{"compound": "Ge2BiSb3Te8", "space_group": "Pm", "method": "rev-vdW-DF2", "a-axis length [angstrom]": 7.462, "b lattice parameter [angstrom]": 4.297, "lattice constant c [angstrom]": 14.00}
{"compound": "MnZnTe2", "space_group": "R3m", "method": "HSEsol", "remark": "not the ground state", "largest local spin magnetic moment μ_spin [μB]": 4.468}
{"compound": "ordered Cd0.2Zn0.8Te", "space_group": "I-4m2", "system": "(100)-oriented surface, 8.9 Å slab", "method": "PBE", "surface energy γ [J/m2]": 0.2}
{"compound": "ordered Ga1.5Al0.5O3", "space_group": "Cm", "system": "Pb_Ga (site 2 of 3), substitution level 1/9", "method": "RPBE", "largest local spin magnetic moment μ_spin [μB]": 0.192}
{"compound": "LuBiV2O8", "space_group": "I-4", "method": "MACE-MPA-0 (machine-learned potential)", "v_t (polycrystal) [km/s]": 2.769, "Θ_D (elastic) [K]": 399.0}
{"compound": "BaHfO2S", "space_group": "P4mm", "system": "Fe substituting for Hf, 1 in 8", "method": "PBE", "remark": "doubtful: it includes the strain energy of another functional's geometry", "substitution energy [eV]": 7.7}
{"compound": "MoRu3", "space_group": "P63/mmc", "system": "(0001)-oriented surface, 12.9 Å slab", "method": "MACE-MPA-0 (machine-learned potential)", "surface energy γ [J/m2]": 2.5}
{"compound": "PbAlGaO4", "space_group": "Cc", "method": "LDA", "V/N [Å3/atom]": 14}
{"compound": "Li3Ag", "space_group": "Fm-3m", "system": "neutral V_Ag, supercell of 32 atoms, under silver-rich conditions", "method": "PET-OMAD-S (machine-learned potential)", "ΔE_f [eV]": 0.8}
{"compound": "ordered Hf0.5Zr0.5O2", "space_group": "P21/c", "system": "(001)-oriented surface, 5.4 Å slab", "method": "PBEsol", "average distance from each atom to its closest neighbor [angstrom]": 1.962, "film thickness t from the outermost nuclear positions [angstrom]": 4.246, "minimum nearest-neighbour distance [angstrom]": 1.943}
{"compound": "ordered Si0.5Ge0.5O2", "space_group": "Cmmm", "system": "(100)-oriented surface, 12.3 Å slab", "method": "revPBE", "ionization energy [eV]": 7.8}
{"compound": "Li2TaNbO6", "space_group": "R-3", "system": "(11-20) surface, 10.3 Å film", "method": "vdW-DF-C09", "remark": "doubtful: it includes the strain energy of another functional's geometry", "surface energy γ [J/m2]": 1.4}
{"compound": "BaHg", "space_group": "Pm-3m", "system": "(110)-oriented surface, 8.7 Å slab", "experimental value": "bulk BaHg (CsCl type, Pm-3m): band gap 0 eV (a metal, no gap)", "method": "PBE", "calculated energy band gap [eV]": 0.0}
{"compound": "InGaAlSb3", "space_group": "Imm2", "system": "(010)-oriented surface, 8.9 Å slab", "method": "LDA", "calculated E_g^dir [eV]": 0.628}
{"compound": "alpha-stannous oxide", "space_group": "P4/nmm", "system": "2D sheet, 5L", "experimental value": "SnO (P4/nmm): electron affinity 3.8 eV (printed film about 4 nm thick, UPS)", "method": "LDA", "electron affinity χ [eV]": 4.1}
{"compound": "face-centered cubic iridium", "system": "(111)-oriented surface, 4.5 Å slab", "method": "LDA", "density of states within about 0.2 eV of the Fermi energy [states/eV per atom]": 1.516}